Computed values

r2SCAN+rVV10 predicts that Ag6ClF2 (space group P-3m1, trigonal) has a net magnetization of 0.00 μB/atom.
r2SCAN+rVV10 gives sulvanite Cu3VS4 a net magnetization of 0.00 μB/atom.
vdW-DF3-opt2 gives AcBiI (space group Cmcm, orthorhombic) a net magnetization of 0.00 μB/atom.
r2SCAN+rVV10 predicts that ScCr2Ga (space group I4/mmm, tetragonal) has a net magnetization of 0.00 μB/atom.
r²SCAN gives AgTaS3 (space group Cmcm, orthorhombic) a net magnetization of 0.00 μB/atom.
r2SCAN+rVV10 gives Ba4Ag3 (space group I-43d, cubic) a net magnetization of 0.00 μB/atom.
GGA-PBE predicts that LiMg2In (space group I4/mmm, tetragonal) has a net magnetization of 0.00 μB/atom.
r²SCAN predicts that La2ZnO4 (space group Cmce, orthorhombic) has a net magnetization of 0.00 μB/atom.
vdW-DF-cx predicts that NbMoTe (space group P4/nmm, tetragonal) has a net magnetization of 0.00 μB/atom.
rev-vdW-DF2 gives cuprous aluminum tetrachloride (space group P-42c, tetragonal) a net magnetization of 0.00 μB/atom.
r²SCAN predicts that potassium gallium hydride (space group Pnma, orthorhombic) has a net magnetization of 0.00 μB/atom.
r²SCAN predicts that LiYMo2O8 (space group P-1) has a net magnetization of 0.00 μB/atom.
r²SCAN gives ScIr2Si2 (space group I4/mmm, tetragonal) a net magnetization of 0.00 μB/atom.
r2SCAN+rVV10 predicts that SiOF2 (space group P212121) has a net magnetization of 0.00 μB/atom.
r²SCAN gives BaMg3Zn2 (space group P6/mmm) a net magnetization of 0.00 μB/atom.
r²SCAN gives RaHBr (space group P4/nmm, tetragonal) a net magnetization of 0.00 μB/atom.
GGA-PBEsol gives Pd4CdAl3 (space group Im-3m, cubic) a net magnetization of 0.00 μB/atom.
r²SCAN gives ZrTc2 (space group P6_3/mmc, hexagonal) a net magnetization of 0.00 μB/atom.
r²SCAN predicts that Th3Rh2SnSb2 (space group P3m1, trigonal) has a net magnetization of 0.00 μB/atom.
r²SCAN gives RbSrLaTi3O9 (space group Cm, monoclinic) a net magnetization of 0.00 μB/atom.
HSE gives Li3Lu(BO3)2 (space group P-3) a net magnetization of 0.00 μB/atom.
r²SCAN predicts that Sr6Si2NH (space group C2/m, monoclinic) has a net magnetization of 0.00 μB/atom.
GGA-PBEsol predicts that half-Heusler ScPtSn has a net magnetization of 0.00 μB/atom.
r2SCAN+D4 gives Y2GeTe7 (space group Cmmm) a net magnetization of 0.00 μB/atom.